DFT results

- 8-formula-unit anatase TiO₂ cell containing 2 Y_Ti and 1 oxygen vacancy (V_O), minimum-energy configuration among those examined, no residual stress, sp. gr. P1, anatase parent-cell axes (a ≤ b), monodomain at constant strain and 0 K: LDA (remark: the same calculation in r2SCAN+rVV10 missed its lab check; the anatase cell is probably only metastable; the anatase cell is partly reconstructed) εr along b between E = −1 and +1 MV/cm 24.0, induced polarization along b at 1 MV/cm (stiffer sense) 1.98 μC/cm², stored energy density ∫E dP from 0 to 1 MV/cm along b, on the stiffer side of the P–E curve 0.97 J/cm³, electric-field-induced polarisation under 1 MV/cm in the more polarisable sense of the b axis 2.10 μC/cm², dielectric energy density at 1 MV/cm applied in the more easily polarised sense of the b axis 1.05 J/cm³
- the gas-phase reaction cyclo[C(CO)CHCHCHCH] → cyclo[CCHCHCHCH] + CO: r2SCAN+rVV10//PBE0-D3(BJ) (remark: not checked against measurements) ΔH_298K of reaction 336.3 kJ/mol